When Ca3Cd2Tl [Cmmm] is calculated with r2SCAN meta-GGA, the imaginary part of the interband dielectric function at 0.5 eV is 42, the imaginary part of the interband dielectric function at 0.75 eV is 15, the imaginary part of the interband dielectric function at 1 eV is 9.0, the imaginary part of the interband dielectric function at 1.25 eV is 7.1, the imaginary part of the interband dielectric function at 1.5 eV is 8.3 and the imaginary part of the interband dielectric function at 2 eV is 9.1.
When Ag6Zn5 [C2/m] is calculated with r2SCAN meta-GGA, the imaginary part of the interband dielectric function at 0.5 eV is 74, the imaginary part of the interband dielectric function at 0.75 eV is 49, the imaginary part of the interband dielectric function at 1 eV is 36, the imaginary part of the interband dielectric function at 1.25 eV is 33, the imaginary part of the interband dielectric function at 1.5 eV is 25 and the imaginary part of the interband dielectric function at 2 eV is 16.
When Y2Ni2Al [Cmmm] is calculated with r2SCAN meta-GGA, the imaginary part of the interband dielectric function at 3 eV is 11 and the imaginary part of the interband dielectric function at 5 eV is 5.5.
We ran r2SCAN meta-GGA on Ag2ZnIn [P4mm] and found that its imaginary part of the interband dielectric function at 0.5 eV is 47, its imaginary part of the interband dielectric function at 0.75 eV is 28, its imaginary part of the interband dielectric function at 1 eV is 33, its imaginary part of the interband dielectric function at 1.25 eV is 36, its imaginary part of the interband dielectric function at 1.5 eV is 22 and its imaginary part of the interband dielectric function at 2 eV is 17.
We ran r2SCAN meta-GGA on Ba2AuSn [P21/m] and found that its imaginary part of the interband dielectric function at 3 eV is 5.5 and its imaginary part of the interband dielectric function at 5 eV is 7.5.
When TiCu2 [I4/mmm] is calculated with r2SCAN meta-GGA, the imaginary part of the interband dielectric function at 3 eV is 13 and the imaginary part of the interband dielectric function at 5 eV is 11.
We ran r²SCAN+rVV10 on CrTe2 [Cmce] and found that its imaginary part of the interband dielectric function at 3 eV is 9.1 and its imaginary part of the interband dielectric function at 5 eV is 6.0.
We ran r2SCAN meta-GGA on LiHg3 [P63/mmc] and found that its imaginary part of the interband dielectric function at 3 eV is 8.1 and its imaginary part of the interband dielectric function at 5 eV is 2.2.
We ran r2SCAN meta-GGA on Mg8Ni2In [C2/m] and found that its imaginary part of the interband dielectric function at 0.5 eV is 110, its imaginary part of the interband dielectric function at 0.75 eV is 81, its imaginary part of the interband dielectric function at 1 eV is 54, its imaginary part of the interband dielectric function at 1.25 eV is 36, its imaginary part of the interband dielectric function at 1.5 eV is 31 and its imaginary part of the interband dielectric function at 2 eV is 19.
When SrAgGa [P-6m2] is calculated with r2SCAN meta-GGA, the imaginary part of the interband dielectric function at 3 eV is 4.5 and the imaginary part of the interband dielectric function at 5 eV is 4.5.
When Cu6AmO8Cl [Fm-3m] is calculated with r²SCAN+U, the imaginary part of the interband dielectric function at 3 eV is 4.2 and the imaginary part of the interband dielectric function at 5 eV is 2.7.
We ran r2SCAN meta-GGA on ScRhP [Pnma] and found that its imaginary part of the interband dielectric function at 3 eV is 16 and its imaginary part of the interband dielectric function at 5 eV is 8.1.